Computed values

With HSE06 (partly with r2SCAN force constants) + T-matrix and Boltzmann transport, we obtain for Ta_Si in β-silicon nitride (N_defect = 1e20 cm^-3, charge state +1, free-carrier scattering omitted) (remark: the same calculation in r2SCAN missed its lab check on dopants that give free carriers; this method makes the pure crystal's conductivity far too high) a mean phonon-defect scattering rate at 2 THz (mass perturbation only) of 6.2 ns⁻¹, a mean phonon-defect scattering rate at 3 THz (mass perturbation only) of 84 ns⁻¹, a mean phonon-defect scattering rate at 4 THz (mass perturbation only) of 360 ns⁻¹, a mean phonon-defect scattering rate at 6 THz (mass perturbation only) of 150 ns⁻¹, a mean phonon-defect scattering rate at 8 THz (mass perturbation only) of 84 ns⁻¹ and a mean phonon-defect scattering rate at 12 THz (mass perturbation only) of 71 ns⁻¹.